Compound; System; Theory; Remark; Vertical level above valence band of β-Ga2O3 (charge 0 to +1) [eV]; E_rel (q: 0 → +1, after the vertical transition) [eV]; Offset ΔQ of the potential energy minima in the configuration coordinate diagram, +1/0 [amu^½ Å]
O vacancy near the amorphous Al2O3/β-Ga2O3(-201) interface; z = 1.0 Å into a-Al2O3 (z = 0 at interface 2), bonding neighbors: 3 Al; HSE06; "one site in one model; a metastable level; this method missed its lab check; includes rebonding"; 1.77; 2.25; 5.2